We ran HSE on orthorhombic lithium metathiogermanate (space group Imm2, #44) and found that its frequency of the lowest Γ-point optical mode (negative values denote imaginary frequencies) is 94.91 cm-1.
When AgGa4AlS8 (space group P-42m) is calculated with r²SCAN, the CBM effective mass is 0.26 mₑ.